compound & symmetry & case & method & remark & result \\
\hline
bare NiAl(110) & - & N atom (bonded to 2 C and Al, and to Al of the surface; one of 2 alike) of intact adsorbed Al(NMe2)3, coverage 1.08 per nm² & r2SCAN+rVV10 & - & smallest bond length d(N–C) 1.47 Å; N-C bond length (max) 1.48 Å; N–Al bond length 1.99 Å; d(N–Al_surf) 2.04 Å; height z (z = 0 at the top heavy atom of the adsorbate-free surface) 2.4 Å \\
vacancy of oxygen at the 180-degree domain wall on (010) in polar orthorhombic (Pca21) Hf$_{0.5}$Zr$_{0.5}$O$_2$ & - & same sign of tetragonal distortion in both domains, no polar-layer offset, cations layered along [001], defect of charge +1 at fractional coordinates (0.25, 0.75, 0.25) of the paraelectric parent, 3-coordinated oxygen site, wall area 53 Å² per defect, oxygen stays within its cation tetrahedron as the wall moves & r2SCAN+rVV10 & not checked against measurements; the wall slides freely from some places; uncorrected for its images' field, which can attract the wall & E$_a$ for domain-wall motion past the defect (overall, easy direction) 0.305 eV; overall barrier to wall passage through the defect, higher-barrier direction 0.348 eV \\
an adlayer of OH on Si-terminated TaSi2(10-12) & - & 1.53 nm² cell & optB88-vdW//rev-vdW-DF2 & not checked against measurements; the surface itself rearranges & ΔE$_f$ per adsorbate at 3.9 nm^-2 vs. H$_2$O(g) and H$_2$(g), mean -1.17 eV; ΔE$_f$ per adsorbate at 5.9 nm^-2 vs. H$_2$O(g) and H$_2$(g), mean -1.18 eV; ΔE$_f$ per adsorbate at 7.9 nm^-2 vs. H$_2$O(g) and H$_2$(g), mean -1.15 eV; ΔE$_f$ per adsorbate at 9.8 nm^-2 vs. H$_2$O(g) and H$_2$(g), mean -1.12 eV; ΔE$_f$ per adsorbate at 11.8 nm^-2 vs. H$_2$O(g) and H$_2$(g), mean -1.12 eV \\
bare Ta(110) substrate & - & ordered monolayer of the phosphonic acid C12H27O3P (R-PO(OH)2 → RPO3* + H2, R = dodecyl), areal density 3.72 nm⁻², 2-molecule supercell & BEEF-vdW on rev-vdW-DF2 geometries & this kind of calculation missed its lab check; such changes were mostly too negative & work function shift relative to the uncoated surface -2.33 eV \\
subsurface C_i in NiSi$_2$(111) (Si termination) & - & 2.0 C atoms/nm², lowest-energy site within 2.58 Å below the surface & rev-vdW-DF2 & - & C height above the topmost atoms of the clean surface -0.30 Å; nearest C–Si separation 1.80 Å; nearest C–Ni separation 1.94 Å; Bader effective charge of C -1.63 e \\
sixth transition state in the aqueous cleavage of the Si-N bond of Si(NH2)3-NHSi(CH3)3 (a cluster model of SiCN) by HF with H3O⁺ & - & 3 further explicit waters, etchant at 1 mol/L, its parts already together, associative path; at this point: Si-N breaks & ωB97M-V/SMD//B3LYP-D4 & - & Si-N Wiberg bond order (bond to the leaving group) 0.11; IAO partial charge of the central Si 1.83 e; partial charge on the leaving nitrogen from intrinsic atomic orbital analysis -0.99 e \\
gas-phase dissociative ionization e⁻ + GeH2MeCl → GeHMeCl⁺ + H + 2 e⁻ & - & - & CCSD(T)//ωB97X-D3(BJ) & not checked against measurements & E$_{th}$ (thermochemical, 0 K) 10.98 eV \\
adsorbed CH$_4$ on Ru(0001) with preadsorbed I at 5.9 atoms/nm² & - & in-plane cell area 1.02 nm² & rev-vdW-DF2 & - & total net Bader charge summed over the adsorbate atoms -0.03 e; work-function difference between the surface with and without the adsorbate -0.01 eV; highest harmonic wavenumber of the adsorbate 3052 1/cm \\
a-In-Ga-O (cation ratio In:Ga = 2:1) & - & O atom (bonded to 2 In and 1 Ga; to 2 In and 2 Ga without the defect; 2.52 Å from the defect) at interstitial H (charge -1; as a hydroxyl; nearest metals Ga at 2.3 Å, In at 2.6 Å, Ga at 2.7 Å, In at 3.0 Å and Ga at 3.5 Å) & r2SCAN & such values missed their lab check; a learned potential made the glass; it may ionize in a larger cell; metals trap two of the electrons, and in HSE06 such forms are almost never as stable as charge +1; includes a lasting rearrangement of the glass & C_Q (e²qQ/h) of ¹⁷O 5.11 MHz; quadrupolar asymmetry parameter η$_Q$ 0.44 \\
perovskite modification of SrTiO$_3$ & - & (111) film at +2% biaxial strain, space group Cc, pseudocubic axes a ≤ b ≤ c & r2SCAN+rVV10 & not checked against measurements; functionals give different space groups; the cell is polar, so this may be a frozen ferroelectric's response; omits the quantum motion that keeps real SrTiO3 non-polar & ionic polarization calculated from formal charges 20.3 μC/cm2 \\
hydroxylated α-Al$_2$O$_3$(0001) termination with 15.3 μ-OH/nm² & - & F atom (bonded to W; accepting an H bond from O; one of 5 alike) of intact adsorbed WF6, coverage 0.73 × 10¹⁴ cm⁻² & r2SCAN on r2SCAN+rVV10 geometries & a bond of the surface opens; less sure, as electrons probably drifted into a level that the hole pulls down & Bader charge on core-ionised F, counting the hole's positive charge 0.03 e; increase in the adsorbate's Bader electron population with the core hole (an overestimate of the charge transfer) 0.23 \\
reaction Al(C2H5)2(hfac)* → Al(C2H5)2* + hfac* on Al-terminated θ-CuAl2(001) & - & hfac: hexafluoroacetylacetonate & RPBE//rev-vdW-DF2 & the barrier may be too low, as DFT didn't follow the whole path; DFT didn't follow the whole path & reaction barrier measured from the adsorbed reactant 1.06 eV; transition-state energy referenced to the vapor-phase reactant 0.52 eV \\
otherwise adsorbate-free GaN(10$\bar{1}$0) surface & - & reaction CH3* + H* → CH4(g) (recombinative desorption) at two bonded surface atoms (Ga-CH3 and N-H), A = 1.32 nm² per surface cell & r2SCAN+rVV10 & - & zero-point vibrational energy correction to the barrier height -0.15 eV; zero-point vibrational energy (ZPVE) correction to the reaction energy for forming the separated products -0.07 eV \\
amorphous oxide with a metal composition of In:Ga:Zn = 4:2:3 & - & O atom (bonded to 3 In and 1 Ga; 3.48 Å from the defect) at an O vacancy (charge +2; the missing O was bonded to 3 In; nearest metals In at 2.3 Å, In at 2.4 Å, In at 2.7 Å, Ga at 3.0 Å and Zn at 3.1 Å) & HSE06 on r2SCAN geometries & such values missed their lab check; a learned potential made the glass; includes a lasting rearrangement of the glass; the sign means little, as η is near 1 & C_Q (e²qQ/h) of ¹⁷O 2.11 MHz \\
amorphous oxide with a metal composition of In:Ga:Zn = 3:1:2 & - & Zn atom (bonded to 5 O; to 4 O without the defect; 2.40 Å from the defect) at interstitial H (charge +1; as a hydroxyl; nearest metals Zn at 2.4 Å, In at 2.5 Å, In at 2.7 Å, Ga at 3.0 Å and In at 3.0 Å) & HSE06 on r2SCAN geometries & such values missed their lab check; a learned potential made the glass; the sign means little, as η is near 1 & electric quadrupole interaction constant C_Q(⁶⁷Zn) -16.3 MHz \\
Ru2NbAl & Fm-3m & r2SCAN structure & r2SCAN & its Fermi surface is small, so slight doping could change this greatly; it has a gap, or nearly one, in some functional, so may be no metal & ρ₀λ product (constant mean free path approximation) 223 ×10⁻¹⁶ Ω m² \\
diamond cubic Si & Fd-3m & As on Si's site next to Pt on Si's site, charge 0, spin 1/2, about Cs symmetry, nucleus: Si with 4 Si at 2.35 to 2.39 Å, 3.79 Å from the atom with the most spin, mean of 2 alike & HSE06 & the isotropic part lacks core polarization & ²⁹Si Fermi contact term -24.7 MHz; b(²⁹Si) (A∥ = a + 2b) -2.82 MHz \\
cubic SiC & F$\bar{4}$3m, no. 216 & 30° Shockley partial, Burgers vector 1/6⟨112⟩, line along ⟨110⟩, glide plane (111), core structure: shuffle set, without the glide set's core column, dipole array with cores 14 Å apart & dielectric-dependent r2SCAN hybrid on r2SCAN geometries & the same calculation in r2SCAN missed its lab check; the cell has little or no gap, so it may not be converged; the structures' cores lie at unlike spacings & relative core energy ΔE$_{core}$ (vs the r2SCAN ground-state core, mean of C and Si cores) 0.892 eV/Å \\
gas-phase dissociative ionization e⁻ + InH2Ph → InH2⁺ + Ph + 2 e⁻ & - & - & B2GP-PLYP-D3(BJ)//ωB97X-D3(BJ) & not checked against measurements & E$_{th}$ (thermochemical, 0 K) 9.93 eV \\
CuCl2(001) & - & reaction Cu* + 2 Cl* + HI(g) → Cu vacancy + CuClI(g) + HCl(g) at a top Cu atom (originally bonded to 4 Cl), 1.67 nm² cell & rev-vdW-DF2//r2SCAN+rVV10 & r2SCAN+rVV10 missed its lab check on which materials etch; a lower magnetic state may exist; its electronic state is in doubt & total reaction energy per atom removed 2.35 eV \\
gas-phase insertion reaction of SiCl$_2$ with SnCl$_4$ giving Sn(SiCl$_3$)Cl$_3$ & - & - & transition-state theory with Eckart tunneling on CCSD(T)//ωB97X-D3(BJ) & the same calculation in ωB97M-V missed its lab check on rates; overstated, as the saddle lies below the reactants; may be far slower at low pressure; its basis overbinds saddles with such heavy atoms, so the barrier is probably too low & log₁₀ of the second-order rate constant (cm³ molecule⁻¹ s⁻¹) in the infinite-pressure limit at 100 °C -15.0; log₁₀ of the second-order rate constant (cm³ molecule⁻¹ s⁻¹) in the infinite-pressure limit at 200 °C -15.0; log₁₀ of the second-order rate constant (cm³ molecule⁻¹ s⁻¹) in the infinite-pressure limit at 300 °C -14.9; log₁₀ of the second-order rate constant (cm³ molecule⁻¹ s⁻¹) in the infinite-pressure limit at 400 °C -14.8 \\
gaseous IrF6 & - & - & r2SCAN-D4//PBE0-D3(BJ) & - & E(BS doublet) − E(quartet) 44.0 kJ mol⁻¹ \\
bare Mo(110) & - & reaction MoO2Cl2 → MoO2Cl* + Cl* at a full inhibitor layer of methanethiol (bound by MeSH → CH3S* + ½ H2; 7.8 per nm²), 1.54 nm² cell, gas at 10 Pa & transition-state theory on r2SCAN+rVV10 & not checked against measurements; an inhibitor lifts off the surface, over an unknown barrier; an unconfirmed saddle; includes a rearrangement of the surface; the adsorbed precursor is ionized, so this holds only at about one per cell; the inhibitors move aside, over an unknown barrier; with estimated vibrations & log10(A / s⁻¹) for the reaction from the adsorbed state at 400 °C 11.5; base-10 logarithm of the unimolecular rate constant from the adsorbed state in s⁻¹ at 400 °C 4.1 \\
180° ferroelectric domain wall lying in the (10$\bar{1}$0) plane of wurtzite Ga$_{0.667}$Y$_{0.333}$N & - & inversion boundary IDB* with zigzag structure, one sample of random alloy disorder on 216 sites & r2SCAN on r2SCAN+rVV10 geometries & not checked against measurements & DW energy 161 mJ/m²; average domain wall migration barrier per unit area for a one-step advance of a flat wall 315 mJ/m² \\
an O vacancy with added 2 F near the interface of amorphous Al2O3 on bixbyite In2O3(001) & - & 0.1 Å into the amorphous Al2O3 from interface 1 & r2SCAN & one site in one model; a nearby site is lower; a lower state of another sort isn't counted; a lower structure may be missing; not checked against measurements & passivation reaction energy with respect to F$_2$ molecules, with the Fermi level at midgap of bixbyite In$_2$O$_3$ (negative = exothermic) -6.01 eV; passivation reaction energy (negative if exothermic) from 2 HF, releasing H2 (Fermi level at mid-gap of bixbyite In2O3) -0.38 eV \\
Si-H cleavage by H2O(l) in Si(SiH$_3$)(OH)$_2$-H (cluster model for Si) & - & associative pathway in pure water, 3 extra explicit H2O & DLPNO-CCSD(T)/CBS//B3LYP-D4 plus ωB97M-V/SMD solvation & this method missed its lab check; in ωB97M-V/SMD it lies below a neighboring minimum, so is no barrier from that side & G$_{rel}$ of the 1st TS (Si–O formation with 2-fold H transfer, 25 °C, separated reactants as reference) 100.4 kJ mol⁻¹ \\
the aqueous cleavage of the Si-N bond of Si(NH2)(OH)2-NH2 (a cluster model of silicon nitride) by HF2⁻ & - & 3 further explicit waters, etchant at 1 mol/L, associative path & B3LYP-D4/C-PCM & this method missed its lab check; ωB97M-V's Si-N barriers are far below those from measured etch rates & Gibbs free energy rise ΔG (25 °C, between the two barrier-defining points of ωB97M-V) 40.1 kJ mol⁻¹ \\
m-HfO$_2$ & - & substitutional cobalt impurity at the hafnium site, charge +1, spin 1, about C1 symmetry, nucleus: O with 3 Hf at 2.04 to 2.17 Å, 4.01 Å from the atom with the most spin & r2SCAN on HSE06 geometries & a lower, rearranged state exists; the ground state is unsure; in a test radical the isotropic part was over 25% off the all-electron value & isotropic hyperfine parameter a for ¹⁷O -5.45 MHz; ¹⁷O anisotropic hfi parameter (A∥ − a)/2 -4.72 MHz \\
amorphous In-Ga-Zn oxide (In:Ga:Zn = 1:3:6) & - & O atom (bonded to 1 In, 1 Ga and 2 Zn at 1.87 to 2.47 Å), defect-free, quenched sample 1 & HSE06 on r2SCAN geometries & such values missed their lab check; a learned potential made the glass; the sign means little, as η is near 1 & C_Q (e²qQ/h) of ¹⁷O 2.99 MHz \\
nitrogen-on-oxygen substitutional defect in InGaZnO$_4$ (amorphous) & - & threefold O site in the pristine host, with Zn at 1.96 Å and In at 2.03 and 2.08 Å & HSE06 (relaxed in HSE06) & a learned potential made the glass; not checked against measurements, and a related check on crystals missed; one site in one model & (+/0) charge transition level below the CBM 1.42 eV; (0/-) charge transition level below the CBM 0.17 eV; (+/-) charge transition level above the VBM 1.60 eV; (+/0) charge transition level above the VBM 0.98 eV; (0/-) charge transition level above the VBM 2.23 eV \\
COH on the Si-terminated C49-TiSi$_2$(021) surface (a < c < b) & - & - & rev-vdW-DF2 & this method missed its lab check & formation energy relative to CH$_4$(g), H$_2$O(g) and H$_2$(g) 1.89 eV \\
the gas-phase dissociative ionization e⁻ + RuI2(CO)2 → RuI2(CO) + CO⁺ + 2 e⁻ & - & - & B2GP-PLYP-D3(BJ)//ωB97X-D3(BJ) & not checked against measurements & E$_{th}$ (thermochemical, 0 K) 16.13 eV \\